According to DFT-r2SCAN, a tellurium-for-carbon substitution in 4H-silicon carbide (4H polytype, quasicubic carbon site, +2 charge state) has a Te off-site displacement Δr of 0.10 angstrom.
At the DFT-r2SCAN level, substitutional tellurium in Si (silicon) (net charge +2 e) shows a Te off-site displacement Δr of 0.01 angstrom.